With PBEsol on r²SCAN+rVV10 geometries, we obtain for rutile TiO2 with 1 Be for Ti and 2 Sb for Ti in 16 formula units (lowest arrangement found, stress-free, space group P1, the ideal rutile cell's axes a ≤ b) (remark: not checked against measurements; the rutile cell is partly reconstructed; the rutile cell can't hold a distortion that may lower it) a mean Born effective charge of Be along a of 2.33 e, a mean Born effective charge of Be along b of 1.67 e, a mean Born effective charge of Be along c of 2.33 e, a mean Born effective charge of O along a of -2.74 e, a mean Born effective charge of O along b of -2.74 e and a mean Born effective charge of O along c of -3.29 e.